Simulation summary

* α-cristobalite SiO2(101) with 4.9 single silanols per nm², band of the C-H stretch of CH3 bonded to N (mixed with the symmetric C-H stretch of CH3 bonded to N; the lower in wavenumber of 2 such; one mode per cell) at the reacting site after the step Zr-O-H* + Hf(NMe2)4 → Zr-O-Hf(NMe2)3* + HNMe2 (earlier: ZrCl4 binds at O-H and loses Cl as HCl, then H2O replaces the grafted group's Cl with OH, releasing HCl (three times)), 1.6 nm² cell: rev-vdW-DF2 (remark: such values missed their lab check in r2SCAN+rVV10; the product may have lower forms) harmonic vibrational frequency 2846 cm^-1
* the gas-phase ligand exchange PtHF5 + AlH3 → PtH2F4 + AlH2F: ωB97X-D3(BJ) reacting Al-H bond distance in reactant 2 1.59 Å, MBO(Al–H) for the reacting bond in the second reactant 0.95, Hirshfeld (stockholder) charge of aluminum in the second reactant 0.49 e